Simulation summary

CuAmO2 (11-20) surface in P63/mmc, hexagonal | r2SCAN+U | surface energy: 0.79 J/m²
ZrSnO3 in R3m, rhombohedral | r2SCAN meta-GGA | bulk modulus: 118 GPa
Ni2RhIr2 in Cmcm | r2SCAN+rVV10 | mean ε2 of the transitions between bands from 800 to 2500 nm: 89.6 | mean absorption of a small sphere in water from 700 to 1350 nm: 1.7 μm² per μm³ | mean absorption of a small sphere in water from 400 to 700 nm: 7.4 μm² per μm³
WB6O12 in Pnnm, orthorhombic | HSE06 hybrid DFT | calculated least direct gap: 4.71 eV | calculated band gap with spin-orbit coupling: 4.59 eV | density: 3.74 g/cm³ | energy above competing phases: 131 meV/atom
CsReO4 in Pnma | HSE06 hybrid DFT | calculated least direct gap: 6.05 eV
NaSnS2 in Fd-3m, start: r²SCAN | G0W0 from r2SCAN | quasiparticle weight Z at the Fermi level by G0W0 from r2SCAN: 0.64 | narrowing of the bands at the Fermi level by G0W0 from r2SCAN: -1 % | occupied bandwidth by G0W0 from r2SCAN: 1.11 eV
SnWMo2O8 in P-1, triclinic | Boltzmann equation in the hybrid HSE06 | share of the lattice thermal conductivity that is tunnelling between modes at 300 K by the Boltzmann equation in HSE06: 2.25 % | mean width of the phonons, as a share of their frequency, at 300 K by the Boltzmann equation in HSE06: 0.86 %
TiV2O3 in P-3m1, (01-12) surface | r2SCAN meta-GGA | surface energy: 1.27 J/m²
K4(O2)F2 in C2/m, monoclinic | the Bethe-Salpeter equation for an X-ray absorption spectrum (on r2SCAN's bands) | cross-section at the first peak of the O K edge by the Bethe-Salpeter equation: 4.96 Mb
chalcopyrite CdGeAs2 in I-42d, tetragonal | r2SCAN meta-GGA | volume: 25.3 Å³ per atom
Mg4As2Te (100) surface in Fd-3m, cubic | r2SCAN meta-GGA (remark: may be polar) | surface energy: 0.77 J/m²
Sn3GeTe4 in R3m, rhombohedral | r2SCAN+rVV10 | shear modulus: 23 GPa | Young's modulus: 58 GPa